Simulation summary

At the PET-OMAD-S (machine-learned potential) level, Ni₂CoSi₆ in I4/mmm (under +2.25% shear between [001] and [100]) shows an energy relative to the unstrained cell of 1.736 meV/atom and a shear stress of 1.949 GPa.
According to PBE+D3(BJ), a free-standing 2D crystal of As₂Te₃ (under an in-plane biaxial strain of +4.8%) has an electron affinity of 4.75 eV.
According to PBE, Ga₃NAs₂ in P3m1 has a volume of 19.6 Å³/atom.
According to PBEsol, Sn₂NiCuAg₄ in Pm (-2.4% (010) biaxial strain) has a volume of 16.1 Å³/atom.
Experimentally, CuI (F-43m) has an electron mass of 0.33 m_e (from emission band temperature shift, exciton-electron collision emission). At the PBEsol+D3 level, gamma-CuI shows an electron effective mass of 0.16 m_e.
According to PBE, NiPtSi₂ in P2₁ (+1% (001) biaxial strain) (remark: doubtful) has an energy relative to the unstrained cell of 1.586 meV/atom.
At the PBE+D3(BJ) level, WMoSe2Te2 in P3m1 (+0.75% biaxial strain in the (0001) plane) shows a volume of 22.1 Å³/atom.
At the PBEsol level, a free-standing 2D crystal of CAsH₆F (remark: doubtful) shows an electron affinity of 2.56 eV.
According to SevenNet-l3i5+D3(BJ) (machine-learned potential), Al₄TeSe₂S in P3m1 has a bulk modulus of 32 GPa.
At the PET-OMat-S (machine-learned potential) level, Al₃GaAs₃Sb in Ima2 shows a shear modulus (Hill average) of 35.76 GPa, a Young's modulus (Hill average) of 89.18 GPa, a highest zone-centre vibration of the computed cell of 354.4 cm⁻¹, an energy relative to the R3m order of 2.944 meV/atom, a Poisson's ratio (Hill average) of 0.247 and a Vickers hardness (empirical estimate) of 5.399 GPa.
At the PW91 level, Si₃GeC₂ in Cc ((001)-plane biaxial strain: +2.4%, cell clamped out of plane) shows a calculated smallest direct gap of 0.290 eV.
According to PBEsol0, TiSiO₄ in P2 has a calculated band gap of 6.28 eV.